Calculated properties

[r2SCAN+rVV10] NaLiS (space group P6_3/mmc, #194): magnetization M = 0.0 μB/atom
[PBEsol with the coupling to phonons] LiNb2N3 (space group Immm, #71): linear specific heat coefficient = 8.80 mJ/(mol K²)
[DFT-r2SCAN] NaDyTi2O6 (space group Pmc21) (remark: 4f moments left out): magnetization M = 0.0 μB/atom
[DFT-r2SCAN] Lu4MgNi (space group F-43m): magnetization M = 0.0 μB/atom
[DFT-r2SCAN] Sm2InGe2 (space group P4/mbm): ρ_calc = 7.80 g/cm3, energy relative to competing phases = -19 meV/atom, electronic DOS g(EF) = 0.41 per eV per atom
[DFT-PBEsol] K2Pb2S3 (space group I213): V/N = 30 Å³/atom
[DFT-r2SCAN] RbB5C (space group P4mm, #99): low-frequency dielectric constant = 7
[DFT-r2SCAN] Ba4Ta2WO12 (space group R-3m): enthalpy of formation = -3.1 eV atom⁻¹